Computed values

GaInAsSb [P4mm], (110) surface, 13.4 Å film by PBEsol -> surface energy 0.30 J/m²
Zr4NiZn3 [P4/mmm], (110) surface, 9.2 Å film by SevenNet-0 (machine-learned potential) -> surface energy 1.44 J/m²
SrHOBr [C2/m], (010) surface, 10.6 Å film by MS1 (remark: doubtful: it includes the strain energy of another functional's geometry) -> surface energy 0.40 J/m²
InCuRhNb [F-43m], (110) surface, 11.1 Å film by PET-OMat-S (machine-learned potential) -> surface energy 1.52 J/m²
Ga5Co2Ba [Immm], (010) surface, 10.3 Å film by HSE06 (remark: doubtful: it includes the strain energy of another functional's geometry) -> surface energy 1.06 J/m²
In2SeS [P2/m], (100) surface, 9.3 Å film by PET-OMAD-S (machine-learned potential) -> surface energy 0.48 J/m²
CoSn2 [I4/mcm], (101) surface, 10.2 Å film by PBEsol -> surface energy 0.95 J/m²
BaRh2In [R-3m], (10-10) surface, 5.3 Å film by r2SCAN+SOC (remark: doubtful: it includes the strain energy of another functional's geometry) -> surface energy 0.80 J/m²
Sc5C [R-3m], (11-20) surface, 4.9 Å film by HSE06 (remark: doubtful: it includes the strain energy of another functional's geometry) -> surface energy 1.54 J/m²
CdK2GeSe4 [I-42m], (001) surface, 16.9 Å film by LDA (remark: doubtful: it includes the strain energy of another functional's geometry) -> surface energy 0.80 J/m²
NbTa4Ge3 [I4/mcm], (100) surface, 10.1 Å film by HISS (remark: doubtful: it includes the strain energy of another functional's geometry) -> surface energy 2.80 J/m²
ordered PdGe0.5Si0.5 [P4mm], (110) surface, 4.8 Å film by HISS (remark: doubtful: it includes the strain energy of another functional's geometry) -> surface energy 0.70 J/m²
Y5P4S [I4/m], (100) surface, 8.8 Å film by SevenNet-0 (machine-learned potential) -> surface energy 0.97 J/m²
AlAu8 [I4/mmm], (101) surface, 7.2 Å film by HSE06 (remark: doubtful: it includes the strain energy of another functional's geometry) -> surface energy 0.99 J/m²
Al3AuY3Ge2 [P-62m], (10-10) surface, 18.1 Å film by PET-MAD-S 1.6 (machine-learned potential) -> surface energy 1.12 J/m²
Ga2Pd6Sc [C2/m], (110) surface, 7.7 Å film by PBEsol -> surface energy 1.55 J/m²
WB2 [R-3m], (10-11) surface, 12.3 Å film by HISS+SOC (remark: doubtful: it includes the strain energy of another functional's geometry) -> surface energy 3.12 J/m²
InPtSr [P2_13], (001) surface, 7.0 Å film by HISS (remark: doubtful: it includes the strain energy of another functional's geometry) -> surface energy 0.78 J/m²
Bi2Te2Se [P2_1/m], (010) surface, 10.8 Å film by LDA (remark: doubtful: it includes the strain energy of another functional's geometry) -> surface energy 0.45 J/m²
CaScSe2 [P4/nmm], (100) surface, 7.9 Å film by HSE06 (remark: doubtful: it includes the strain energy of another functional's geometry) -> surface energy 0.78 J/m²
TaBaSe3 [P6_3/mmc], (10-10) surface, 6.1 Å film by PBEsol -> surface energy 0.26 J/m²
NiRu4Zr5 [P4/mmm], (110) surface, 4.5 Å film by MACE-MPA-0 (machine-learned potential) -> surface energy 1.67 J/m²
Al4PtRu [R-3m], (11-20) surface, 6.2 Å film by BEEF-vdW (remark: doubtful: it includes the strain energy of another functional's geometry) -> surface energy 1.38 J/m²
Ti2PdGe2 [P4/mbm], (100) surface, 6.4 Å film by PBEsol -> surface energy 1.93 J/m²